With r2SCAN, we obtain for Al at the Ge position (4-fold site) in orthorhombic LiLaGe2 [Pnma, orthorhombic] (1 in 16) a lattice constant a of 7.929 Å, a lattice constant b of 4.029 Å, a lattice constant c of 10.92 Å, a mean distance from the doped site to its 4 nearest neighbours of 2.618 Å and a change in volume per atom of 0.827 %.
Calculations on orthorhombic Co3Cu2Al8 [Cmmm, orthorhombic] with r2SCAN yield a lattice constant a of 8.011 Å, a lattice constant b of 11.36 Å, a lattice constant c of 4.027 Å, a density of 4.709 g/cm³, a mean distance to the nearest neighbour of 2.428 Å and a shortest distance between two atoms of 2.397 Å.